Calculated properties

ordered Hf₀.₅Zr₀.₅O₂ [P2₁/m, #11], neutral oxygen vacancy (VO) (site 1 of 4), 24-atom cell, from the pure elements
functional: DFT-PBEsol
defect formation enthalpy ΔHf: 6.0 eV

B₂NP [P3m1, #156], neutral boron vacancy (VB) (4-fold site), 36-atom cell, from the pure elements
functional: MACE-MPA-0 (machine-learned potential)
defect formation enthalpy ΔHf: 0.7 eV

NiCu2Zn [P4/mmm], neutral Cu-on-Zn antisite, under -1.6% of biaxial strain in the (001) plane, 32-atom cell, from the pure elements
functional: RPBE
remark: doubtful: it includes the strain energy of another functional's geometry
defect formation enthalpy ΔHf: 0.4 eV

GaAl2As3 [Imm2], neutral Al interstitial, 30-atom cell, from the pure elements
functional: DFT-PBE
remark: doubtful: it includes the strain energy of another functional's geometry
defect formation enthalpy ΔHf: 3.4 eV

BeZnS₂ [P3m1, #156], neutral antisite beryllium on the sulfur sublattice (BeS) (next to 3 Be and 1 Zn), under -3% of biaxial strain in the (0001) plane, 36-atom cell, from the pure elements
functional: DFT-PBE
defect formation enthalpy ΔHf: 6.7 eV

NaTl-type LiGa, neutral antisite gallium on the lithium sublattice (GaLi), 32-atom cell, Li-rich
functional: MS2
defect formation enthalpy ΔHf: 1.7 eV

ordered Cs₀.₂₅Rb₀.₇₅H [Pm-3m, #221], neutral hydrogen vacancy (VH) (next to 2 Cs and 4 Rb), 32-atom cell, from the pure elements
functional: DFT-PBEsol
defect formation enthalpy ΔHf: 0.9 eV

InGa₅P₆ [P1, #1], neutral phosphorus vacancy (VP) (site 3 of 6), 24-atom cell, from the pure elements
functional: rSCAN
remark: doubtful: it includes the strain energy of another functional's geometry
defect formation enthalpy ΔHf: 3.6 eV

SnGeSb₂Te₅ [Cm, #8], neutral tin vacancy (VSn), 36-atom cell, from the pure elements
functional: DFT-PBE
defect formation enthalpy ΔHf: 1.3 eV

InAlO3 [R32], neutral Al-on-In antisite, 40-atom cell, from the pure elements
functional: PET-OMAD-S (machine-learned potential)
defect formation enthalpy ΔHf: -3.4 eV

ordered In₀.₄Al₀.₆Sb [Cm, #8], neutral indium interstitial (Inᵢ), 30-atom cell, from the pure elements
functional: PBE+D3(BJ)
remark: doubtful: it includes the strain energy of another functional's geometry
defect formation enthalpy ΔHf: 1.8 eV

LaNi₂B₂C (lanthanum nickel borocarbide) [I4/mmm, #139], neutral antisite nickel on the boron sublattice (NiB), 30-atom cell, from the pure elements
functional: DFT-PBEsol
defect formation enthalpy ΔHf: 1.9 eV

ordered Mg₀.₂₅Cd₀.₅Zn₀.₂₅S [Pm, #6], neutral copper interstitial defect (Cuᵢ), 32-atom cell, from the pure elements
functional: DFT (r2SCAN)
defect formation enthalpy ΔHf: 2.6 eV

stannite-type copper zinc tin selenide, neutral antisite copper on the tin sublattice (CuSn), 32-atom cell, from the pure elements
functional: MACE-MPA-0 (machine-learned potential)
defect formation enthalpy ΔHf: 1.1 eV

ordered Ge₀.₂₅Si₀.₇₅O₂ [Cmmm, #65], neutral lithium interstitial defect (Liᵢ), 24-atom cell, from the pure elements
functional: DFT (r2SCAN)
remark: doubtful: it includes the strain energy of another functional's geometry
defect formation enthalpy ΔHf: 2.8 eV

HfNbC₂ [P4/mmm, #123], neutral hafnium vacancy (VHf), 32-atom cell, from the pure elements
functional: DFT (r2SCAN)
remark: doubtful
defect formation enthalpy ΔHf: 7.1 eV